Computed values

According to HSE06-D3(BJ)//r2SCAN+rVV10 with a CCSD(T) cluster correction, the reaction O-H* + InMe3 → O-InMe2* + CH4 (first ligand exchange) on dried amorphous SiO2, with strained, exposed Si and 1.4 free OH per nm² (1.45 nm² cell) (remark: r2SCAN+rVV10 missed its lab check on barriers; one patch of a glass that a learned potential made) has a transition-state energy (relative to the separated reactants) of -0.26 eV and a reverse barrier (from the adsorbed products) of 1.65 eV.